Simulation summary

When orthorhombic magnesium tetraborate (MgB$_{4}$O$_{7}$) (Cmcm) is calculated with r²SCAN, the root-mean-square displacement of magnesium atoms along a at 298 K is 0.067 angstrom, the rms displacement of Mg along the b axis at 298 K is 0.069 angstrom, the rms displacement of Mg along c at 298 K is 0.064 angstrom, the root-mean-square displacement of boron atoms along a at 298 K is 0.058 angstrom, the rms displacement of B along the b axis at 298 K is 0.058 angstrom and the rms displacement of B along c at 298 K is 0.057 angstrom.
When CaSnS2 (P21/m) is calculated with r2SCAN+rVV10, the root-mean-square displacement of calcium atoms along a at 298 K is 0.101 angstrom, the rms displacement of Ca along the b axis at 298 K is 0.098 angstrom, the rms displacement of Ca along c at 298 K is 0.093 angstrom, the root-mean-square displacement of tin atoms along a at 298 K is 0.115 angstrom, the rms displacement of Sn along the b axis at 298 K is 0.106 angstrom and the rms displacement of Sn along c at 298 K is 0.156 angstrom.